Calculated properties

Crystal, Space group, System, Method, Remark, Result
O replacing N at the 180° (10-10) DW in wurtzite-phase AlN, -, "zigzag IDB* wall, defect charge q = +1, A_wall = 93 Å² per defect", PBEsol on r²SCAN+rVV10 geometries, "not checked against measurements; uncorrected for its images' field, which can attract the wall", "binding energy of the defect to the domain wall, positive for attraction 0.131 eV; defect energy offset between the two domains, magnitude 0.000 eV"
amorphous In-Zn oxide (In:Zn = 1:3), -, "O atom (neighbours Zn at 1.97 Å (which has 4 O), Zn at 1.99 Å (4 O), Zn at 1.99 Å (4 O), In at 2.16 Å (5 O)), defect-free, quenched sample 1, 1 eV broadening, energy scale calibrated to ZnO's measured peak", r²SCAN with half a core hole, such values missed their lab check; a learned potential made the glass, "E_peak (O K-edge XAS, peak 5 of 5) 546.2 eV"
H2O2 adsorption complex on Si0.5Ge0.5(100)-(2x1) at an chlorine coverage of one atom per dimer atom, -, "molecular adsorbate, areal density 0.82 nm⁻²", HSE06-D3//r²SCAN+rVV10, "not checked against measurements; one random arrangement of the alloy; at best metastable, as a reacted form is lower in r2SCAN+rVV10", Ead (negative values indicate attraction to the surface) -0.23 eV
acetylacetonate release Ir(C2H4)(acac)* → Ir(C2H4)* + acac* on iridium (211), -, acac: acetylacetonate, rev-vdW-DF2, this method missed its lab check, activation energy from the adsorbed reactant 0.40 eV
Cu, "Fm-3m, no. 225", "foreign Mn atom on the (111) crystal face, Mn adsorbed against a close-packed step (type B, triangular microfacet), adatom spacing 7.6 Å along the step, unreconstructed vicinal (332) with 11.7 Å terraces", PBEsol, converged only to about 0.04 eV, WF shift vs. the pristine surface -0.22 eV
surface reaction SiCl4_ads → SiCl3_ads + Cl_ads on single-crystal Mo(111), -, -, harmonic transition-state theory on optB88-vdW//rev-vdW-DF2, "the same calculation in rev-vdW-DF2 missed its lab check on barriers; it probably has a faster way to split; no saddle, as the path falls straight to the products; a reactant or product has no intact minimum; further bonds break past the saddle", base-10 logarithm of the per-site reverse rate constant in s⁻¹ at 300 °C and unit coverages 2.4
the gas-phase reaction ScCl2(NEtMe) → ScCl2 + NEtMe, -, -, ωB97M-V//PBE0-D3(BJ), not checked against measurements, bond dissociation enthalpy (BDE) at 298 K 362.3 kJ mol⁻¹; Gibbs free energy of reaction at 298 K and 1 bar 310 kJ mol⁻¹; Gibbs free energy of reaction at 500 K and 1 bar 272 kJ mol⁻¹; Gibbs free energy of reaction at 700 K and 1 bar 236 kJ mol⁻¹
gaseous SnCl2(NCMe), -, name: (acetonitrile)dichlorotin, ωB97M-V//ωB97X-D3(BJ), -, Cl 3p weight in the hole orbital created by vertical ionization 45 %; Sn 5s weight in the hole orbital created by vertical ionization 31 %; Sn 5p weight in the hole orbital created by vertical ionization 19 %; r_rms of the orbital vacated on vertical ionisation 2.1 angstrom
IrGe4, "P3_121, no. 152", r2SCAN lattice parameters and atomic positions, HSE06 + Boltzmann transport with a constant relaxation time, the same calculation in r2SCAN missed its lab check on Hall coefficients for a constant mean free path; so anisotropic that a polycrystal's value can lie far from the mean, "low-field ordinary Hall constant at 295 K for a field applied along the a direction (positive if hole-like) 11.7 ×10⁻¹⁰ m³/C; 295 K low-field ordinary Hall coefficient (B along c, electrons negative, holes positive) 35.8 ×10⁻¹⁰ m³/C; orientation-averaged normal Hall coefficient at 295 K (low field, negative for n-type conduction) 19.7 ×10⁻¹⁰ m³/C"
"e + WH → W+ + H- + e (ion-pair production, gas phase)", -, -, r²SCAN-D4//ωB97X-D3(BJ), "not checked against measurements; includes a large, rough spin-orbit shift", thermochemical threshold at 0 K 10.04 eV
amorphous 1:2:1 indium-gallium-zinc oxide, -, "O atom (bonded to 3 Ga; 2.45 Å from the defect) at interstitial H (charge +1; as a hydroxyl; nearest metals Ga at 2.5 Å, In at 2.7 Å, Zn at 2.7 Å, In at 2.9 Å and Ga at 2.9 Å)", LAK on r²SCAN geometries, such values missed their lab check; a learned potential made the glass, electric quadrupole coupling constant C_Q of the O-17 nucleus 4.80 MHz
planar-constrained hexagonal h-Al0.67Sc0.33N with 12.5% of the cations replaced by In, -, "cell and ions relaxed to zero stress, single Al26Sc16In6N48 SQS cell", LDA, not checked against measurements, energy referenced to the wurtzite polymorph 70.5 meV per formula unit
dissociation of adsorbed CH2 into CH* and H* on Si-terminated t-MoSi2(112) (tetragonal), -, -, r²SCAN+rVV10//rev-vdW-DF2, not checked against measurements; the surface itself rearranges, reaction energy with each species adsorbed separately -0.36 eV
the gas-phase reaction Al(N(CH3)2)I2 → Al(N(CH3)2)I + I, -, -, ωB97M(2)//PBE0-D3(BJ), not checked against measurements, reaction enthalpy ΔrH at T = 298 K 343.6 kJ mol⁻¹
gas-phase reaction AlH2(OEt) → AlH(OEt) + H, -, -, r²SCAN-D4//PBE0-D3(BJ), not checked against measurements, bond dissociation enthalpy (BDE) at 298 K 335.9 kJ mol⁻¹
porous organosilicate glass (SiCOH) with two methyl groups to three Si (modelled as Si27C18O45H54), -, "one N2 molecule, at one cell's lowest site, centred 3.05 Å from the nearest atom of the undisturbed glass, closest contact N to H 2.83 Å", PBE0-D3(BJ) on r²SCAN+rVV10 geometries, not checked against measurements; the glass is a bond-switching model, E(host + dissolved gas) − E(host) − E(free gas) -0.19 eV
the gas-phase dissociation CFBr2I⁺ → CFBr2 + I⁺, -, -, ωB97M-V//ωB97X-D3(BJ), not checked against measurements, ΔE of dissociation at 0 K 2.47 eV
beta-Si3N4, P63/m, "As on Si's site, charge -2, spin 1/2, about C1 symmetry, nucleus: Si with 4 N at 1.70 to 1.75 Å, 2.7 Å from the atom with the most spin", HSE06, this charge is never the stable one; the isotropic part lacks core polarization, smallest-magnitude principal value of the ²⁹Si hyperfine tensor -11.9 MHz; ²⁹Si principal hyperfine coupling constant (intermediate in magnitude) -12.7 MHz; largest-magnitude principal value of the ²⁹Si hyperfine tensor -16.5 MHz
gas-phase dissociation MoCp(NO)⁺ → MoCp + NO⁺, -, -, ωB97M-V//ωB97X-D3(BJ), not checked against measurements; spin-contaminated, ΔE of dissociation at 0 K 6.05 eV
Mo(NtBu)2(NMe2)2 adsorbed on amorphous HfO2 with 6.7 OH per nm², -, "molecular adsorbate, areal density 0.42 nm⁻²", r²SCAN+rVV10, "one small patch, and a learned potential made the glass; at best metastable, as a reacted form is lower in r2SCAN+rVV10", shortest bond from adsorbate N to surface Hf 2.47 angstrom; shortest bond from adsorbate Mo to surface O 2.32 angstrom; largest Δr(Mo–N) upon adsorption 0.148 angstrom; largest Δr(C–N) upon adsorption 0.032 angstrom; largest Δr(C–H) upon adsorption -0.013 angstrom
V2N, "P-31m, no. 162", "hydrogen trapped by the nitrogen vacancy, energetically preferred N site, H adjacent to 6 V, includes forming the vacancy, H2 gas as the hydrogen source, removed atom going to pure nitrogen", r2SCAN, not checked against measurements, E_sol (no ZPE) 2.94 eV; zero-point-corrected energy of solution ΔE_sol 2.99 eV
the gas-phase dissociation Ge(SiH3)3 → Ge(SiH3)2 + SiH3, -, -, r²SCAN-D4//ωB97X-D3(BJ), not checked against measurements, "bond strength (BDE, 0 K) 2.43 eV"
Σ51 (117)[1-10] symmetric tilt grain boundary in CsCl-type RuAl, -, -, RPBE, not checked against measurements, GB energy 1.388 J/m^2
dissociative electron attachment to gas-phase WF4(NH2) yielding F⁻ and WF3(NH2), -, -, ωB97M-V//ωB97X-D3(BJ), not checked against measurements, thermochemical threshold at 0 K 1.92 eV
gaseous AlCl(OtBu), -, name: (tert-butoxo)chloroaluminium, ωB97M-V without VV10//ωB97X-D3(BJ), -, total dipole moment 1.28 D
isolated system of one neutral vanadium atom and one neutral chromium atom, -, "lowest-energy state found, with respect to the isolated atoms", scalar-relativistic Hartree-Fock, not checked against measurements, E_int at R = 1.8 Å 3.856 eV
amorphous In-Zn oxide (In:Zn = 1:1), -, "O atom (neighbours Zn at 1.92 Å (which has 4 O), In at 2.15 Å (5 O), In at 2.39 Å (6 O), In at 2.41 Å (6 O)), defect-free, quenched sample 4, 1 eV broadening, energy scale calibrated to ZnO's measured peak", LAK with a full core hole on r²SCAN geometries, such values missed their lab check; a learned potential made the glass, oxygen K-edge XAS onset (0.25 Mb cross-section threshold) 531.12 eV; center of gravity of the O K-edge absorption from 528 to 548 eV 538.02 eV; 1st peak energy in O K-XANES (of 3 peaks) 533.3 eV; hν at the 2nd of 3 O K-edge absorption maxima 537.0 eV; energy of the 3rd of 3 absorption maxima at the oxygen K edge 539.1 eV
alpha-quartz SiO2, "P3_221, no. 154", "Li_i center, net spin moment: 1 μB for charge 0, 0 μB for charge -1", HISS, one charge is never the lowest (negative U); this method missed its lab check, acceptor ionization energy (0/-) 6.92 eV; (0/-) CTL below the CBM 2.05 eV
amorphous Al2O3 MIM capacitor with Ru(0001) electrodes, -, model's only O atom bonded to one Al and one Ru in the amorphous Al2O3 in a stack, PBEsol on r²SCAN geometries, "atoms' shifts narrowly missed their lab check; one small model of the interface; the stack has a lower, rebuilt form; the shift's zero is unsure by a few tenths of an eV", initial-state O 1s binding-energy shift (relative to the mean line 3 to 5.5 Å from the metal in the amorphous Al2O3) -0.21 eV
SiC, "P6_3mc, no. 186", "one Bi atom replacing one Si atom at the (4,2)-type single Shockley SF on (0001), polytype 6H, Zhdanov numbers along the outward normal of the Si face, net charge +1", PBEsol on r²SCAN geometries, not checked against measurements, "dopant segregation energy at the site closest to the fault plane, taken from the side of the polar fault with the lower dopant energy, negative values meaning segregation is favored 0.074 eV; dopant segregation energy at the most favorable site near the fault, taken from the side of the polar fault with the lower dopant energy, negative values meaning segregation is favored 0.021 eV"
a-InGaZnO4 (cooling rate 270 K/ps), -, "O atom (bonded to 2 In, 1 Ga and 1 Zn at 1.89 to 2.18 Å), melt-quench model no. 2, without defects", LAK on r²SCAN geometries, such values missed their lab check; a learned potential made the glass, electric quadrupole coupling constant C_Q of the O-17 nucleus 2.30 MHz
gas-phase dissociation Ir(MeCp)(CO)2 → Ir(MeCp)(CO) + CO, -, -, PBE0-D3(BJ)//ωB97X-D3(BJ), not checked against measurements; a ground state's spin is unsure, "bond strength (BDE, 0 K) 3.08 eV"